La2RhCo3As4 (P-4m2) | PBEsol | bulk modulus: 144 GPa
W3VS7Se (Pm), neutral S vacancy (site 4 of 7), 24-atom cell | r2SCAN+D3(BJ) | mean outward shift of the defect site's first shell of neighbours: -0.039 Å | largest shift of a host atom: 0.072 Å
SrRhCoSi2 (I-4m2, tetragonal), Ge_Si defect, sublattice concentration 1/10 | HSE06 | density of states within about 0.4 eV of the Fermi level: 0.236 states/eV per atom
Ir3Cu (P4/mmm, tetragonal), neutral Cu_Ir defect (next to 12 Ir), supercell size: 32 atoms | LDA | density of states within about 0.4 eV of the Fermi level: 0.889 states/eV per atom
Zn2Hg3Se2Te3 (Cm, monoclinic) | M06-SX | calculated band gap: 0.47 eV
Pb4TeSO10 (Cm, monoclinic) | r²SCAN | formation energy: -1.32 eV/atom
Cs2BaI4 (C2/m, monoclinic), (010) surface, film 5.1 angstroms in thickness | PBEsol | surface energy: 0.13 J/m2
TaNbPd12Zn2 (I4/mmm, tetragonal) | HISS | density of states within about 0.4 eV of the Fermi level: 0.194 states/eV per atom | energy of mixing from TaPd6Zn and NbPd6Zn in the P4/mmm structure: -0.050 meV/atom
CuSn2GaO4 (C2/m), (100) surface, 11.3 Å film | r2SCAN+D3(BJ)-ATM | calculated band gap: 1.39 eV
K2Na2ThO4 (C2/m), (001) surface, 14.2 Å film | rMS-RPBEl | calculated band gap: 1.59 eV
TiO (P-62m, hexagonal), Pd_Ti defect (6-fold site), sublattice concentration 1/18 | r²SCAN | lattice constant a: 5.006 Å | lattice constant c: 2.898 Å | mean distance from the doped site to its 6 nearest neighbours: 2.304 Å | change in volume per atom: 2.202 %
CoPt3Ni2Al5Cd (P1), far pair | r²SCAN (remark: not the ground state) | density of states within about 0.4 eV of the Fermi level: 0.333 states/eV per atom | spin polarisation near the Fermi level: -6.83 % | net spin moment of the cell: 3.242 μB | largest spin moment on one atom: 1.574 μB
gray As (R-3m), sheet, 1 layer | rVV10 | ionization energy: 5.47 eV
Nb4W5 (I4/mmm), (100) surface, 19.2 Å film | LDA | work function: 3.66 eV
Y2BiO2 (I4/mmm, tetragonal) | r²SCAN | lattice constant a: 3.869 Å | lattice constant c: 13.49 Å; vs experiment: a = 3.873, c = 13.264 Å (ThCr2Si2 type, polycrystal, nominal O content x = 1.6, excess interstitial O, powder XRD Rietveld)
Ti2MoMn3 (P4/mmm, tetragonal), (110) surface, film 8.3 angstroms in thickness | PBEsol | surface energy: 3.00 J/m2
Ga2PSb (P1, triclinic), neutral V_Ga defect (site 3 of 4), pure-element reservoirs, 32-atom supercell | r2SCAN+SOC (remark: doubtful: it includes the strain energy of another functional's geometry) | formation energy: 2.49 eV
RuCu3Al8 (Pm-3m, cubic), neutral Ru_Al defect, supercell size: 24 atoms | HSE06 | density of states within about 0.4 eV of the Fermi level: 0.345 states/eV per atom
YIn2Sc3Pd6 (Immm, orthorhombic) | optB88-vdW (remark: doubtful: it includes the strain energy of another functional's geometry) | formation energy: -0.86 eV/atom
Sc6P2S3O (P-1), Se substituting for P, 1 in 6 | r²SCAN | density of states within about 0.4 eV of the Fermi level: 0.407 states/eV per atom
La2Zn4SnGe3 (C222, orthorhombic), In_Ge defect (4-fold site), sublattice concentration 1/9 | HISS | density of states within about 0.4 eV of the Fermi level: 0.273 states/eV per atom
BaY2O4 (Cmcm, orthorhombic), F_O defect (next to 2 Y), sublattice concentration 1/16 | r²SCAN | lattice constant a: 3.421 Å | lattice constant b: 11.32 Å | lattice constant c: 11.44 Å | mean distance from the doped site to its 2 nearest neighbours: 2.340 Å | change in volume per atom: 0.054 %
MnFePd3Ni3 (P4mm, tetragonal), neutral Fe_Ni defect (next to 2 Fe, 2 Mn, 6 Ni and 2 Pd), pure-element reservoirs, 32-atom supercell | PBEsol | formation energy: 0.31 eV
MoB (Pnma) | LDA (remark: doubtful: it includes the strain energy of another functional's geometry) | formation energy: -0.51 eV/atom; vs experiment: MoB (phase not stated): formation enthalpy -21 kcal/mol (298 K)
As2Se3 (P-3m1, trigonal) | rVV10 | mean electron effective mass: 0.10 m_e; vs experiment: As2Se3 (phase not stated): electron mass 0.36 m_e
Fe2Pt3Ni3 (F222, orthorhombic), neutral Ni_Pt defect (next to 4 Fe, 4 Ni and 4 Pt), pure-element reservoirs, 32-atom supercell | r2SCAN+rVV10 | formation energy: 0.32 eV
Rh2CoAl (P3m1, trigonal) | PBEsol | elastic constant C12: 147.8 GPa | elastic constant C13: 113.2 GPa | elastic constant C33: 442.7 GPa | elastic constant C44: 92.77 GPa | largest spin moment on one atom: 0.944 μB | Poisson's ratio (Hill average): 0.275
Pb3Cd2S5 (C2/m, monoclinic) | MS-PBEl | hole mass (harmonic mean over directions): 0.282 m_e
Hf4Ti2Al3C3 (C2/c, monoclinic), B_C defect (site 2 of 2), sublattice concentration 1/6 | r2SCAN-L | density of states within about 0.4 eV of the Fermi level: 0.398 states/eV per atom
Hf2PtSe4S2 (Cm, monoclinic) | LDA | calculated band gap: 0.82 eV
CaAu6Zn6 (C2/m, monoclinic), neutral V_Zn defect (site 2 of 2), pure-element reservoirs, 26-atom supercell | SevenNet-l3i5 (machine-learned potential) | formation energy: 0.63 eV
Sr2CaPt4Ga3 (C222, orthorhombic) | r²SCAN | density of states within about 0.4 eV of the Fermi level: 0.445 states/eV per atom